- Y4ZrScZn6 in C2/m, monoclinic: r2SCAN meta-GGA mean bond length between the Sc site and its 8 nearest neighbours 3.045 Å